## O25 Ta9 V1 (space group I-4), substitutional F impurity at the O site, 8g site at (0.18, 0.78, 0.01)
r2SCAN with HSE06 band edges results
remark: further charges may be stable
unpaired-spin count for q = +1: 0.00
unpaired-spin count for q = 0: 1

## C6H11N3 (space group C2/c), H vacancy defect, Wyck. 8f, x/a = 0.25, y/b = 0.42, z/c = 0.23
r2SCAN+rVV10 with HSE06 band edges results
unpaired-spin count for q = +1: 0.00
unpaired-spin count for q = 0: 1
unpaired-spin count for q = -1: 0.00

## antiperovskite Mg3BiN, N self-interstitial
r2SCAN with HSE06 band edges results
unpaired-spin count for q = 0: 1
unpaired-spin count for q = -1: 0.00

## As4 Ga2 Si1 Zn1 (space group I-42m), Ga vacancy defect
r2SCAN with HSE06 band edges results
remark: further charges may be stable
unpaired-spin count for q = +2: 1
unpaired-spin count for q = +1: 0.00
unpaired-spin count for q = -2: 1
unpaired-spin count for q = -3: 0.00